MgZnO₂ (Pmc2₁) with 12.5% In substitution for Zn (2.6×10²¹ cm⁻³), ordered alloy, periodic array of neutral dopants, at the undoped r2SCAN lattice, no spin-orbit coupling by LAK on r2SCAN geometries (remark: the same calculation in HSE06 missed its lab check) => optical effective mass of the conduction electrons 0.618 m0, bare plasma energy 2.43 eV
heavily germanium-doped BP (F-43m, 2.7×10²¹ dopant atoms/cm³ on 6.25% of the boron sites), periodic array of neutral dopants, at the undoped r2SCAN lattice, no spin-orbit coupling by TASK on r2SCAN geometries (remark: the same calculation in HSE06 missed its lab check) => optical effective mass of the conduction electrons 0.411 m0, bare plasma energy 3.00 eV